First-principles data

When RbCuS (P63/mmc) is calculated with vdW-DF2 (remark: without LO-TO splitting), the highest Γ-point phonon frequency is 160 cm⁻¹. We ran r2SCAN on Na<sub>2</sub>LiO<sub>3</sub> (Cm) (remark: without LO-TO splitting) and found that its highest Γ-point phonon frequency is 882 cm⁻¹. When MgCdZn<sub>3</sub>O<sub>5</sub> (Imm2) is calculated with r2SCAN (remark: without LO-TO splitting), the highest Γ-point phonon frequency is 604 cm⁻¹. We ran r2SCAN on Ga<sub>2</sub>In<sub>2</sub>AlN<sub>5</sub> (R-3m) (at the lattice parameters of Sc<sub>2</sub>In<sub>2</sub>AlN<sub>5</sub>) (remark: without LO-TO splitting) and found that its highest Γ-point phonon frequency is 618 cm⁻¹. We ran MACE-MPA-0 (machine-learned potential) on GaAl<sub>3</sub>N<sub>2</sub>Bi<sub>2</sub> (Cmm2) (at the lattice parameters of GaAl<sub>3</sub>N<sub>2</sub>Sb<sub>2</sub>) (remark: without LO-TO splitting) and found that its highest Γ-point phonon frequency is 719 cm⁻¹. We ran PBEsol on dinickel boride (I4/mcm) (+2.4% uniaxial deformation along [001], cell otherwise fixed) (remark: without LO-TO splitting) and found that its highest Γ-point phonon frequency is 484 cm⁻¹. When K<sub>2</sub>CuBi (Cmcm) is calculated with HSE06 (remark: without LO-TO splitting), the highest Γ-point phonon frequency is 209 cm⁻¹. We ran PBEsol on MgIrGa (I4mm) (-1% biaxial strain parallel to (001)) (remark: without LO-TO splitting) and found that its highest Γ-point phonon frequency is 320 cm⁻¹. When HfTi<sub>3</sub>Mo<sub>2</sub>Pt<sub>2</sub> (I4mm) (+2.4% biaxial strain parallel to (110)) is calculated with HSE06 (remark: without LO-TO splitting), the highest Γ-point phonon frequency is 283 cm⁻¹. We ran HSE06 on Sc<sub>3</sub>S<sub>2</sub> (R-3m) (sheared by +4.5% between the [11-20] and [0001] axes) (remark: without LO-TO splitting) and found that its highest Γ-point phonon frequency is 357 cm⁻¹. When YTi<sub>2</sub>Mn<sub>3</sub> (P4/mmm) (at the lattice parameters of YTi<sub>2</sub>Ru<sub>3</sub>) is calculated with PBEsol (remark: doubtful; without LO-TO splitting), the highest Γ-point phonon frequency is 228 cm⁻¹. We ran r2SCAN+D3(BJ) on Sr<sub>2</sub>SiF<sub>8</sub> (C2/m) (remark: without LO-TO splitting) and found that its highest Γ-point phonon frequency is 815 cm⁻¹.